3C-silicon carbide, C-site vacancy (V_C), spin state with total moment 0 μB for defect charge +2 and 1 μB for defect charge +1; HISS (remark: such values missed their lab check); vertical optical emission energy, conduction band to defect, charge +2 before capture: 0.11 eV; vertical defect-to-conduction-band transition energy, initial charge +1: 1.34 eV; vertical transition energy for radiative hole capture, initial charge state +1: 1.42 eV; vertical valence-band-to-defect transition energy, initial charge +2: 2.65 eV
wurtzite aluminum nitride, Mn atom occupying an Al lattice site (Mn_Al), spin state with total moment 3 μB for defect charge +1 and 4 μB for defect charge 0; HSE06 (remark: such energies were too low in their lab check); vertical optical emission energy, conduction band to defect, charge +1 before capture: 3.43 eV; vertical defect-to-conduction-band transition energy, initial charge 0: 5.00 eV; vertical transition energy for radiative hole capture, initial charge state 0: 0.59 eV; vertical valence-band-to-defect transition energy, initial charge +1: 2.16 eV